Calculated properties

Pnma PtSi(100)/4H SiC(0001)A interface
functional: r²SCAN+rVV10
remark: this method failed a lab check: work of separation
work of separation W_sep: 4.41 J/m^2

P4/mmm TaRu(101)/Fm-3m PbSe(100) interface
functional: r²SCAN+rVV10
remark: this method failed a lab check: work of separation
work of separation W_sep: 2.16 J/m^2

Fm-3m Fe3Si(110)/F-43m GaAs(110)
functional: r²SCAN+rVV10 with HSE06 band edges
remark: this method failed a lab check: a barrier's change between two metals on one substrate
electron Schottky barrier: 0.259 eV
hole Schottky barrier: 1.05 eV

Pnma PbBi2S4(001) with a Fm-3m Mg2Sn(110) overlayer, lattice match 3
functional: r²SCAN+rVV10 with HSE06 band edges
valence-band edge of Mg2Sn above that of PbBi2S4: 2.01 eV
conduction-band edge of Mg2Sn above that of PbBi2S4: 0.771 eV

Cmcm Ta3N5(001) with a P42/mnm SnO2(100) overlayer
functional: r²SCAN+rVV10 with HSE06 band edges
valence-band edge of SnO2 above that of Ta3N5: -2.94 eV
conduction-band edge of SnO2 above that of Ta3N5: -2.32 eV

interface of AlSb with GaSb (substrate: AlSb(110))
functional: HSE06 + spin-orbit coupling
conduction-band edge of GaSb above that of AlSb: -0.607 eV
valence-band edge of AlSb above that of GaSb: -0.495 eV
calculated band gap Eg of AlSb: 1.54 eV
calculated band gap Eg of GaSb: 0.441 eV
expt.: the interface of GaSb with AlSb: conduction band offset = 0.49 eV (AlSb's edge is the higher), valence band offset = 0.4 eV (GaSb's edge is the higher, superlattice)

YCoSi2 (space group Cmcm), (100) surface plane, nonmagnetic calculation
functional: r²SCAN
work function φ: 4.20 eV

Ta5Sb4 (space group I4/m)
functional: r²SCAN+rVV10
work of adhesion to Zn(0001) (r2SCAN+rVV10): 1.01 J/m^2
γ_int with Zn(0001) (r²SCAN+rVV10): 0.60 J/m^2
r2SCAN+rVV10 wetting ratio with Zn(0001): 0.851

Fm-3m HoTe(100)/Fm-3m ZrO2(111) interface
functional: r²SCAN+rVV10
remark: this method failed a lab check: work of separation
work of separation W_sep: 0.746 J/m^2

I-42d MgGeP2(110)/Pnma LaAsTe(100) interface
functional: r²SCAN+rVV10
work of separation W_sep: 0.918 J/m^2
closest atomic contact across the interface: 2.73 Å
interfacial dipole energy: 2.13 eV

ZrC(100)/ML WSe2
functional: r²SCAN+rVV10 with HSE06 band edges
remark: this method failed a lab check: a barrier's change between two contacts, against spectra
electron Schottky barrier: 0.568 eV
hole Schottky barrier: 1.18 eV

Fm-3m Co2FeAl(100)/Pm-3m SrTiO3(100), lattice match 2
functional: r²SCAN+rVV10 with HSE06 band edges
remark: this method failed a lab check: a barrier's change between two metals on one substrate
electron Schottky barrier: 0.648 eV
hole Schottky barrier: 2.69 eV

In0.125Al0.875As0.75P0.25/AlAs on GaAs(110)
functional: HSE06 + spin-orbit coupling
conduction-band edge of AlAs above that of In0.125Al0.875As0.75P0.25: 0.0213 eV
valence-band edge of In0.125Al0.875As0.75P0.25 above that of AlAs: 0.00931 eV
calculated band gap Eg of In0.125Al0.875As0.75P0.25: 1.94 eV
calculated band gap Eg of AlAs: 1.97 eV

P4mm BaTiO3(110) with an I4/mcm AgAuF4(110) overlayer
functional: r²SCAN+rVV10 with HSE06 band edges
valence-band edge of AgAuF4 above that of BaTiO3: -0.847 eV
conduction-band edge of AgAuF4 above that of BaTiO3: -1.83 eV

P-4m2 AlInP2(100) [zincblende (110)] on P-3m1 SrMg2N2(0001)
functional: r²SCAN+rVV10 with HSE06 band edges
valence-band edge of AlInP2 above that of SrMg2N2: -0.221 eV
conduction-band edge of AlInP2 above that of SrMg2N2: -0.979 eV

Fm-3m Al(100) on P63mc InN(10-10)
functional: r²SCAN+rVV10
remark: this method failed a lab check: work of separation
work of separation W_sep: 2.18 J/m^2